1. 2H-molybdenum disulfide in P63/mmc, No. 194, P_S-Ta_Mo pair: r2SCAN transition level above valence band (0/-1) 0.07 eV, transition level above valence band (-1/-2) 0.40 eV
2. Al2P4Sr3 in C2/c, No. 15, Al_i center: DD-RSH-CAM transition level above valence band (0/-1) 2.00 eV, transition level below conduction band (0/-1) 0.18 eV
3. zinc blende Si0.5Ge0.5, B_Ge-Va_Ge pair, an ordered alloy: r2SCAN (remark: B_Ge–v_Ge(-2) can rearrange into a lower defect; B_Ge–v_Ge(-3) can rearrange into a lower defect; at or just beyond a band edge in HSE06) transition level above valence band (-2/-3) 0.89 eV
4. theta-alumina, F_O-Ga_Al pair: HSE06 transition level above valence band (+1/-1) 5.19 eV, transition level below conduction band (+1/-1) 1.38 eV
5. Al4O15Sc2Sr6 in C2, No. 5, Mg_Sc center: HSE06 transition level above valence band (+1/-1) 0.93 eV, transition level below conduction band (+1/-1) 4.85 eV
6. monoclinic HfO2 in P21/c, Y on Hf's site next to interstitial Li: PBE0 transition level above valence band (+1/0) 0.67 eV
7. ordered CuAlSe0.5S1.5 in C2, No. 5, F_Se center: HSE06 transition level above valence band (+1/-1) 2.06 eV, transition level below conduction band (+1/-1) 0.79 eV
8. shcherbinaite (vanadium pentoxide), Ti_V center: HSE06 transition level above valence band (+2/+1) 1.43 eV, transition level below conduction band (+2/+1) 1.94 eV, transition level above valence band (+1/-1) 1.71 eV, transition level below conduction band (+1/-1) 1.67 eV